First-principles data

| Formula | Symmetry | Functional | Result |
|---|---|---|---|
| BaCoCr2O8 | C2/m | hybrid DFT (HSE06) | magnitude of the largest Co magnetic moment within atomic spheres 2.61 μ_B |
| CuTlBr2F | P4/mmm, No. 123 | hybrid DFT (HSE06) | magnitude of the largest Cu magnetic moment within atomic spheres 0.75 μ_B |
| ZnNiFe4O8 | R3m | hybrid DFT (HSE06) | magnitude of the largest Fe magnetic moment within atomic spheres 4.06 μ_B; magnitude of the largest Ni magnetic moment within atomic spheres 1.64 μ_B; magnitude of the largest O magnetic moment within atomic spheres 0.30 μ_B |
| CuBaTe2O7 | Ama2, No. 40 | hybrid DFT (HSE06) | magnitude of the largest Cu magnetic moment within atomic spheres 0.75 μ_B |
| FeMn2O5 | Cmcm, No. 63 | hybrid DFT (HSE06) | magnitude of the largest Fe magnetic moment within atomic spheres 3.92 μ_B; magnitude of the largest Mn magnetic moment within atomic spheres 3.04 μ_B; magnitude of the largest O magnetic moment within atomic spheres 0.19 μ_B |
| Cr2PbRb3Br9 | Cm, No. 8 | hybrid DFT (HSE06) | magnitude of the largest Cr magnetic moment within atomic spheres 3.59 μ_B |
| NbMnBiO5 | P-1, No. 2 | hybrid DFT (HSE06) | magnitude of the largest Mn magnetic moment within atomic spheres 4.21 μ_B |
| K3Fe2(PO4)3 | C2/c | hybrid DFT (HSE06) | magnitude of the largest Fe magnetic moment within atomic spheres 4.04 μ_B |
| AuCs2F4 | P4/mmm, No. 123 | hybrid DFT (HSE06) | magnitude of the largest Au magnetic moment within atomic spheres 0.57 μ_B; magnitude of the largest F magnetic moment within atomic spheres 0.10 μ_B |
| Cs2P | P-1, No. 2 | hybrid DFT (HSE06) | magnitude of the largest P magnetic moment within atomic spheres 0.10 μ_B |
| YbNaSe2 | R-3m, No. 166 | hybrid DFT (HSE06) | magnitude of the largest Yb magnetic moment within atomic spheres 0.96 μ_B |
| CsTiVF6 | Imma | hybrid DFT (HSE06) | magnitude of the largest V magnetic moment within atomic spheres 2.25 μ_B; magnitude of the largest Ti magnetic moment within atomic spheres 0.74 μ_B |
| Ca2TaVO6 | P-1 | hybrid DFT (HSE06) | magnitude of the largest V magnetic moment within atomic spheres 1.50 μ_B |
| NaVF3 | Pnma | hybrid DFT (HSE06) | magnitude of the largest V magnetic moment within atomic spheres 2.28 μ_B |
| Cs2CuF4 | I4/mmm | hybrid DFT (HSE06) | magnitude of the largest Cu magnetic moment within atomic spheres 0.78 μ_B |
| NaCrU2O8 | Cmmm | hybrid DFT (HSE06) | magnitude of the largest Cr magnetic moment within atomic spheres 2.49 μ_B |
| TiCeF7 | P21, No. 4 | hybrid DFT (HSE06) | magnitude of the largest Ce magnetic moment within atomic spheres 0.93 μ_B |
| CsRbO4 | C2/m, No. 12 | hybrid DFT (HSE06) | magnitude of the largest O magnetic moment within atomic spheres 0.32 μ_B |
| MnPbSr2O6 | P21/c, No. 14 | hybrid DFT (HSE06) | magnitude of the largest Mn magnetic moment within atomic spheres 2.68 μ_B |
| VAlGa2O6 | C2/c, No. 15 | hybrid DFT (HSE06) | magnitude of the largest V magnetic moment within atomic spheres 1.50 μ_B |
| C10H10Br2Cl4CuN2 | C2/c, No. 15 | hybrid DFT (HSE06) | magnitude of the largest Cu magnetic moment within atomic spheres 0.67 μ_B |
| U3InRb4O12 | I4/mmm, No. 139 | hybrid DFT (HSE06) | magnitude of the largest U magnetic moment within atomic spheres 0.87 μ_B |
| K2IrCl4F2 | I4/mmm | hybrid DFT (HSE06) | magnitude of the largest Ir magnetic moment within atomic spheres 0.52 μ_B |
| Rb5P4 | C2/m, No. 12 | hybrid DFT (HSE06) | magnitude of the largest P magnetic moment within atomic spheres 0.10 μ_B |